Computed values

At the transition-state theory on RPBE with r2SCAN+rVV10's prefactor level, a Cu monomer on a pseudomorphic Zn monolayer supported on Cu(100) (remark: not checked against measurements; the added element's arrangement is assumed; the prefactor is assumed, and may be tenfold off) shows a kex per path, adatom ↔ surface atom (T = 25 °C) of 350000 s⁻¹, a kex per path, adatom ↔ surface atom (T = 100 °C) of 8.9e+06 s⁻¹, a kex per path, adatom ↔ surface atom (T = 250 °C) of 3.5e+08 s⁻¹ and a kex per path, adatom ↔ surface atom (T = 400 °C) of 2.7e+09 s⁻¹.

According to transition-state theory on r2SCAN+rVV10 with PBEsol's prefactor, an isolated Ru adatom on Ru(0001) with 0.25 ML of Ge substituted into the surface layer (remark: not checked against measurements; the slab's magnetism may be an artefact; the added element's arrangement is assumed; the prefactor is assumed, and may be tenfold off) has a kex per path, adatom ↔ surface atom (T = 25 °C) of 0.046 s⁻¹, a kex per path, adatom ↔ surface atom (T = 100 °C) of 29 s⁻¹, a kex per path, adatom ↔ surface atom (T = 250 °C) of 46000 s⁻¹ and a kex per path, adatom ↔ surface atom (T = 400 °C) of 2.7e+06 s⁻¹.

According to transition-state theory on r2SCAN+rVV10, Cu on W(110)-supported pseudomorphic bilayer Pd (one adatom) (remark: not checked against measurements; probably depends on the cell's size; the added element's arrangement is assumed; the prefactor is assumed, and may be tenfold off) has a kex per path, adatom ↔ surface atom (T = 25 °C) of 0.43 s⁻¹, a kex per path, adatom ↔ surface atom (T = 100 °C) of 170 s⁻¹, a kex per path, adatom ↔ surface atom (T = 250 °C) of 160000 s⁻¹ and a kex per path, adatom ↔ surface atom (T = 400 °C) of 6.8e+06 s⁻¹.

At the transition-state theory on PBEsol with r2SCAN+rVV10's prefactor level, a single Cu adatom on Mo(110) with Pt in a quarter of its top layer (remark: not checked against measurements; the added element's arrangement is assumed; the prefactor is assumed, and may be tenfold off) shows a kex per path, adatom ↔ surface atom (T = 25 °C) of 0.0046 s⁻¹, a kex per path, adatom ↔ surface atom (T = 100 °C) of 4.2 s⁻¹, a kex per path, adatom ↔ surface atom (T = 250 °C) of 10000 s⁻¹ and a kex per path, adatom ↔ surface atom (T = 400 °C) of 770000 s⁻¹.

At the transition-state theory on r2SCAN+rVV10 with PBEsol's prefactor level, a lone Ru adatom on the Ni-alloyed Ta(110) surface, with Ni in 25% of top-layer sites (remark: not checked against measurements; the slab's magnetism may be an artefact; the added element's arrangement is assumed; the prefactor is assumed, and may be tenfold off; only a scale, as the barrier is under 3 kT) shows a kex per path, adatom ↔ surface atom (T = 400 °C) of 1.6e+11 s⁻¹.